r2SCAN+rVV10 gives Th2AgZnSi2 in P-6m2 a computed band gap of 0.0 eV. r2SCANh predicts that Ca7PbNb16O32 in Cm has a computed band gap of 1.8 eV. HSE06+D3 gives Li3SbS4 in Pmn21 a computed band gap of 3.4 eV. HSE06 predicts that HgCdO2 in R-3m has a computed band gap of 2.0 eV.